Computed values

Na2HgO2 in I4/mmm, +1.6% biaxial strain in the (001) plane / PBE / lattice strain Δd/d0 of the (001) planes: -0.403 %